First-principles data

r2SCAN meta-GGA run on Hf2(PO4)2(SO4) in Cc finished: RI for light linearly polarised in the direction θ = 10° (from z), φ = 0° (from x) = 1.625, refractive index nb (E ∥ b) = 1.648, RI for light linearly polarised in the direction θ = 80° (from z), φ = 180° (from x) = 1.649
r2SCAN meta-GGA run on YRhF6 in R-3 finished: average self-force constant of Y = 256 N/m, average self-force constant of Rh = 607 N/m, average self-force constant of F = 137 N/m
r²SCAN + spin-orbit coupling run on BaCdGe in P63/mmc, valence-band holes (remark: The undoped crystal's own electrons and holes change the coefficient by 10 μV/K or more up to 10²⁰ per cm³ at 300 K, up to 10²⁰ at 600 K and up to 10²⁰ at 900 K, and the second set's often at heavier doping and lower temperature too. Those values, of which some even have their sign reversed, hang on the overlap, and on giving electrons and holes the same relaxation time. r2SCAN can close a real gap. HSE06 gives these bands no gap) finished: thermoelectric power (TEP) at 600 K with doping of 1e+18 per cubic centimetre = -4 μV K⁻¹, thermoelectric power (TEP) at 600 K with doping of 1e+19 per cubic centimetre = -2 μV K⁻¹, thermoelectric power (TEP) at 600 K with doping of 1e+20 per cubic centimetre = 15 μV K⁻¹, thermoelectric power (TEP) at 600 K with doping of 1e+21 per cubic centimetre = 33 μV K⁻¹
r²SCAN + spin-orbit coupling run on Cs2S2 in Immm, valence-band holes finished: thermoelectric power (TEP) at 300 K with doping of 1e+18 per cubic centimetre = 556 μV K⁻¹, thermoelectric power (TEP) at 300 K with doping of 1e+19 per cubic centimetre = 359 μV K⁻¹, thermoelectric power (TEP) at 300 K with doping of 1e+20 per cubic centimetre = 174 μV K⁻¹, thermoelectric power (TEP) at 300 K with doping of 1e+21 per cubic centimetre = 54 μV K⁻¹